DFT results

Task: estimate the HSE06 result for MgZrNi2Sb2 in I-42d, tetragonal.
Answer: computed minimum direct band gap 0.41 eV, computed energy gap including spin-orbit interaction 0.40 eV and computed direct band gap with SOC 0.40 eV

Q: What does HSE06 give for Ag2PbAlF8 in P-1?
A: The computed minimum direct band gap is 0.80 eV and the computed energy gap including spin-orbit interaction is 0.70 eV.

Q: What does HSE06 give for LaAcO2(O2) in Cm?
A: The computed minimum direct band gap is 5.46 eV, the computed energy gap including spin-orbit interaction is 5.18 eV and the computed direct band gap with SOC is 5.37 eV.

Task: estimate the HSE06 result for Ca4SiI4 in C2/m, monoclinic.
Answer: computed minimum direct band gap 1.20 eV, computed energy gap including spin-orbit interaction 1.11 eV and computed direct band gap with SOC 1.20 eV

Task: estimate the HSE06 result for Bi2FeTiO6 in P1, triclinic.
Answer: computed minimum direct band gap 2.32 eV and computed energy gap including spin-orbit interaction 1.83 eV

Task: estimate the HSE06 result for Cs4B9Se9 in P-1.
Answer: computed minimum direct band gap 3.43 eV and computed energy gap including spin-orbit interaction 3.31 eV

Task: estimate the r2SCAN+U result for BaCuFeF7 in C2.
Answer: computed minimum direct band gap 1.37 eV

Q: What does r2SCAN+rVV10 give for CsRb2Ca2Br7 in I4/mmm, tetragonal?
A: The computed minimum direct band gap is 5.08 eV.

Q: What does HSE06 give for Cs2BiBr5 in Pnma?
A: The computed minimum direct band gap is 3.88 eV, the computed energy gap including spin-orbit interaction is 3.00 eV and the computed direct band gap with SOC is 3.00 eV.

Task: estimate the HSE06 result for CaIn2Se4 in Cmcm.
Answer: computed minimum direct band gap 1.09 eV and computed energy gap including spin-orbit interaction 0.81 eV

Task: estimate the HSE06 result for Ag(BF4)F in P4/n, tetragonal.
Answer: computed minimum direct band gap 2.90 eV

Task: estimate the HSE06 result for CsCeO(AsO4) in C2/c, monoclinic.
Answer: computed minimum direct band gap 3.82 eV, computed energy gap including spin-orbit interaction 3.71 eV and computed direct band gap with SOC 3.71 eV

Q: What does HSE06 give for Tl2Ba3UO9 in P-3m1, trigonal?
A: The computed minimum direct band gap is 2.59 eV, the computed energy gap including spin-orbit interaction is 2.17 eV and the computed direct band gap with SOC is 2.53 eV.

Q: What does HSE06 give for CaSeO4 in I41/amd, tetragonal?
A: The computed minimum direct band gap is 5.84 eV and the computed energy gap including spin-orbit interaction is 5.85 eV.

Q: What does HSE06 give for Ga2Ge2O7 in C2/m?
A: The computed minimum direct band gap is 4.58 eV and the computed energy gap including spin-orbit interaction is 4.46 eV.

Task: estimate the HSE06 result for Rb2CaEuBi2 in P-4m2, tetragonal.
Answer: computed minimum direct band gap 1.41 eV